## 4H-silicon carbide (P63mc), P–S defect pair (P(Si)–S(C)), polytype 4H, total charge Q = +1, local symmetry Cs
PBEsol at r2SCAN's lattice results
mean distance from P to 3 C neighbours (for the defect's P): 1.804 Å